{"formula": "Bi3GaS6", "sg": "Cmc21", "case": "at 300 K", "xc": "r²SCAN+rVV10", "cubic forces at classical thermal displacements percent of harmonic": 20, "four phonon percent of heat carrying phonons scattering": 23, "tunnelling percent of conductivity": 45}
{"formula": "BaLa2Sc2O7", "sg": "P4_2/mnm", "case": "evaluated at temperature T = 600 K", "xc": "r²SCAN", "cubic forces at classical thermal displacements percent of harmonic": 19, "four phonon percent of heat carrying phonons scattering": 10, "tunnelling percent of conductivity": 42}
{"formula": "Cd2GeSiP4", "sg": "I-4", "case": "evaluated at temperature T = 600 K", "xc": "r²SCAN", "cubic forces at classical thermal displacements percent of harmonic": 24, "four phonon percent of heat carrying phonons scattering": 18, "tunnelling percent of conductivity": 2}
{"formula": "BaAl4As2O12", "sg": "I4/m", "case": "evaluated at temperature T = 600 K", "xc": "r²SCAN", "cubic forces at classical thermal displacements percent of harmonic": 15, "four phonon percent of heat carrying phonons scattering": 7, "tunnelling percent of conductivity": 17}
{"formula": "Ca2Al2O5 (dicalcium aluminate)", "sg": "Ima2", "case": "evaluated at temperature T = 600 K", "xc": "r²SCAN", "cubic forces at classical thermal displacements percent of harmonic": 20, "four phonon percent of heat carrying phonons scattering": 17, "tunnelling percent of conductivity": 36}
{"formula": "ZnTa2O6 (zinc tantalate)", "sg": "P321", "case": "evaluated at temperature T = 300 K", "xc": "r²SCAN", "cubic forces at classical thermal displacements percent of harmonic": 15, "four phonon percent of heat carrying phonons scattering": 6, "tunnelling percent of conductivity": 15}
{"formula": "Ca12Be17O29", "sg": "F-43m", "case": "evaluated at temperature T = 300 K", "xc": "r²SCAN", "cubic forces at classical thermal displacements percent of harmonic": 15, "four phonon percent of heat carrying phonons scattering": 4, "tunnelling percent of conductivity": 11}
{"formula": "WMoS4", "sg": "P-3m1", "case": "evaluated at temperature T = 600 K", "xc": "r²SCAN+rVV10", "cubic forces at classical thermal displacements percent of harmonic": 17, "four phonon percent of heat carrying phonons scattering": 9, "tunnelling percent of conductivity": 0.00}
{"formula": "Ba3MgSb2O9", "sg": "P-3m1", "case": "evaluated at temperature T = 600 K", "xc": "r²SCAN", "cubic forces at classical thermal displacements percent of harmonic": 21, "four phonon percent of heat carrying phonons scattering": 10, "tunnelling percent of conductivity": 18}
{"formula": "ordered inverse spinel zinc orthostannate", "sg": "P4_122", "case": "evaluated at temperature T = 600 K", "xc": "r²SCAN", "cubic forces at classical thermal displacements percent of harmonic": 23, "four phonon percent of heat carrying phonons scattering": 13, "tunnelling percent of conductivity": 15}
{"formula": "Sr3CoScO6", "sg": "R-3c", "case": "evaluated at temperature T = 600 K", "xc": "r²SCAN+U", "cubic forces at classical thermal displacements percent of harmonic": 18, "four phonon percent of heat carrying phonons scattering": 8, "tunnelling percent of conductivity": 14}
{"formula": "TlScSe2", "sg": "R-3m", "case": "at 300 K", "xc": "r²SCAN+rVV10", "cubic forces at classical thermal displacements percent of harmonic": 21, "four phonon percent of heat carrying phonons scattering": 24, "tunnelling percent of conductivity": 6}
{"formula": "NiPtSi2", "sg": "P21/m", "case": "at 600 K", "xc": "r²SCAN", "cubic forces at classical thermal displacements percent of harmonic": 25, "four phonon percent of heat carrying phonons scattering": 9, "tunnelling percent of conductivity": 6}
{"formula": "Ge2SbSe3", "sg": "P2_1/m", "case": "evaluated at temperature T = 300 K", "xc": "r²SCAN+rVV10", "cubic forces at classical thermal displacements percent of harmonic": 20, "four phonon percent of heat carrying phonons scattering": 13, "tunnelling percent of conductivity": 6}
{"formula": "minium (red lead)", "case": "evaluated at temperature T = 300 K", "xc": "r²SCAN", "cubic forces at classical thermal displacements percent of harmonic": 18, "four phonon percent of heat carrying phonons scattering": 21, "tunnelling percent of conductivity": 16}
{"formula": "MgP2", "sg": "Cmce", "case": "at 300 K", "xc": "r²SCAN", "cubic forces at classical thermal displacements percent of harmonic": 18, "four phonon percent of heat carrying phonons scattering": 9, "tunnelling percent of conductivity": 11}
{"formula": "PbTi2O6", "sg": "C2/m", "case": "evaluated at temperature T = 300 K", "xc": "r²SCAN", "cubic forces at classical thermal displacements percent of harmonic": 15, "four phonon percent of heat carrying phonons scattering": 6, "tunnelling percent of conductivity": 9}
{"formula": "Sr8RhSi2O14", "sg": "C2", "case": "at 300 K", "xc": "r²SCAN", "cubic forces at classical thermal displacements percent of harmonic": 16, "four phonon percent of heat carrying phonons scattering": 23, "tunnelling percent of conductivity": 52}
{"formula": "CaTa2O6", "sg": "C2/m", "case": "at 600 K", "xc": "r²SCAN", "cubic forces at classical thermal displacements percent of harmonic": 20, "four phonon percent of heat carrying phonons scattering": 10, "tunnelling percent of conductivity": 11}
{"formula": "Y3O2(SeO3)2Cl", "sg": "Pnma", "case": "evaluated at temperature T = 300 K", "xc": "r²SCAN", "cubic forces at classical thermal displacements percent of harmonic": 15, "four phonon percent of heat carrying phonons scattering": 7, "tunnelling percent of conductivity": 25}
{"formula": "As2TeSe2", "sg": "C2/m", "case": "evaluated at temperature T = 300 K", "xc": "r²SCAN+rVV10", "cubic forces at classical thermal displacements percent of harmonic": 18, "four phonon percent of heat carrying phonons scattering": 11, "tunnelling percent of conductivity": 12}
{"formula": "YPS", "sg": "Pnma", "case": "evaluated at temperature T = 600 K", "xc": "r²SCAN", "cubic forces at classical thermal displacements percent of harmonic": 24, "four phonon percent of heat carrying phonons scattering": 9, "tunnelling percent of conductivity": 9}
{"formula": "Ba3InRhO6", "sg": "R-3c", "case": "evaluated at temperature T = 600 K", "xc": "r²SCAN", "cubic forces at classical thermal displacements percent of harmonic": 23, "four phonon percent of heat carrying phonons scattering": 8, "tunnelling percent of conductivity": 15}
{"formula": "Mg3TeO6 (magnesium orthotellurate)", "sg": "R3", "case": "evaluated at temperature T = 600 K", "xc": "r²SCAN", "cubic forces at classical thermal displacements percent of harmonic": 19, "four phonon percent of heat carrying phonons scattering": 7, "tunnelling percent of conductivity": 10}